Formula; Space group; System; Functional; Remark; DFT-RPBE OH adsorption energy [eV]
Na₂Pt₃P; P4₃32; (110) surface; RPBE; -; -0.84
Zr₂Ge₃; Pmmn; slab: large; RPBE; −0.44 eV on another face; -1.01